Calculated properties

## CuNiHf$_2$ [Amm2], ε$_{biax}$ = +0.8% in the (010) plane
PBEsol results
longest distance from Hf to its first shell of neighbours: 2.757 Å